Calculated properties

| Compound | Symmetry | System | Theory | Remark | Direction-averaged hole mass mh (harmonic mean) [m₀] |
|---|---|---|---|---|---|
| NbAgCl6 | - | isolated sheet | DFT-PBEsol | - | 1.507 |
| lead scandium niobate | #38 | - | RPBE | - | 0.675 |
| Ga3AlO6 | Cm | - | DFT-PBEsol | doubtful | 3.193 |
| alpha-TeVO4 | #14 | +1.5% uniaxial strain parallel to [100] | DFT-PBE | doubtful | 3.497 |
| AlCl3 | C2/m | at 2 GPa | PBE+D3(BJ) | - | 1.381 |
| Ge4SSe3 | Pmm2 | - | r2SCAN+rVV10 | doubtful | 0.116 |
| Rb2SeCl3I3 | R3m | - | DFT (LDA) | - | 0.858 |
| GeZrO4 | #115 | - | DFT-PBEsol | doubtful | 1.517 |